tetragonal FeRh2Co in I-4m2, no. 119, (100)-oriented surface, 3.6 Å film; PBEsol; average DOS within approximately ±0.2 eV of the Fermi level 1.624 states/eV per atom; spin polarization P close to the Fermi level -27.94 %; maximum site-projected spin moment 3.093 Bohr magnetons
BaAgCuSb2 in P4/nmm, (100) surface, 4.7 Å film; PBEsol; average DOS within approximately ±0.2 eV of the Fermi level 0.445 states/eV per atom
tetragonal AgCu2Al4 in I4mm, no. 107, (100)-oriented surface, 6.9 Å film; HSE06 (remark: doubtful: the cell's symmetry or starting geometry may have kept it from a lower structure); average DOS within approximately ±0.2 eV of the Fermi level 0.284 states/eV per atom
orthorhombic Mo2Co3Si4 in Imm2, no. 44, (010)-oriented surface, 17.3 Å film; SOGGA; average DOS within approximately ±0.2 eV of the Fermi level 0.441 states/eV per atom